DFT results

hafnium zirconium carbide (HfZrC2) (P63/mmc, #194)
functional: revTPSS
calculated band gap: 0.00 eV

Zr4Pd4In2BiSb (I-4, #82), +0.5% isotropic strain within the (001) plane
functional: HSE06
calculated band gap: 0.65 eV

SrLu2HfO6 (R-3), -2% biaxial strain in the (0001) plane
functional: HSE06
calculated band gap: 5.93 eV

ZrV3O6 (R-3)
functional: r2SCAN
calculated band gap: 1.27 eV